First-principles data

When SrPd12P6 in R-3m is calculated with r2SCAN meta-GGA, the formation energy is -0.55 eV/atom. When Sr3Au2Sn7 in P2/m is calculated with r2SCAN meta-GGA, the resistivity times mean free path along worst axis is 58.1 ×10⁻¹⁶ Ω m². When Li3Mn4PaO12 in Im-3 is calculated with r²SCAN+U, the formation energy is -2.30 eV/atom. We ran r2SCAN meta-GGA on CuSc2B6 in Pbam and found that its states at the Fermi level per eV per atom of its element (Sc 3d) is 0.43, its states at the Fermi level per eV per atom of its element (Cu 3d) is 0.34 and its states at the Fermi level per eV per atom of its element (B 2p) is 0.21.